Computed values

| Formula | Symmetry | Case | Functional | Average distance between the defect Li atom and 2 neighboring O atoms [Å] |
|---|---|---|---|---|
| bixbyite indium(III) oxide | Ia-3 | Li substituting for In (Li_In), q = -2, point group C2 | PBEsol at r²SCAN's lattice | 2.061 |